[r²SCAN] Ba6Ni25S27 (space group Pm-3m): shear modulus μ = 17.9 GPa, Young modulus = 49.5 GPa, Poisson's ratio (μ) = 0.38, elastic anisotropy index Aᵁ = 0.03
[r²SCAN] TiCo2Pt (space group P4/mmm): shear modulus μ = 109 GPa, Young modulus = 276 GPa, Poisson's ratio (μ) = 0.27, modulus of hydrostatic compression = 196 GPa, elastic anisotropy index Aᵁ = 0.58
[r²SCAN] RhPd3In4 (space group P4/mmm): shear modulus μ = 33.8 GPa, Young modulus = 94.0 GPa, elastic anisotropy index Aᵁ = 3.6
[r2SCAN+rVV10] La4IrAsTe2 (space group P2/m): shear modulus μ = 22.1 GPa, Young modulus = 59.3 GPa, Poisson's ratio (μ) = 0.34, modulus of hydrostatic compression = 61.7 GPa, elastic anisotropy index Aᵁ = 3.3, B/G = 2.80
[r²SCAN] Sc2FeIn (space group P4/mmm): shear modulus μ = 39.2 GPa, Young modulus = 100 GPa, elastic anisotropy index Aᵁ = 0.29